Compound & Symmetry & Theory & Formation energy from the elements [eV/atom] \\
\hline
tetragonal Li$_2$MgSiSe$_4$ & I$\bar{4}$2m & SCAN & -1.1 \\
trigonal ZrHf$_3$S$_2$ & P$\bar{3}$m1 & PET-OMat-S (machine-learned potential) & -1.0 \\
MgCdZn2O4 & P3m1 & GGA-PBEsol & -1.6 \\
NaK2TlBr4 & Cmmm & LAK & -1.8 \\
Hg2Cd2Se3Te & Pm & r²SCAN & -0.5 \\
rhombohedral SnIn$_2$CaO$_6$ & R3 & LDA & -2.2 \\
tetragonal Zn$_2$BaSb & P4mm & PET-OMat-S (machine-learned potential) & -0.2 \\
cubic PbZr$_3$Sr$_4$O$_{12}$ & Im$\bar{3}$m & HSE06 & -3.0 \\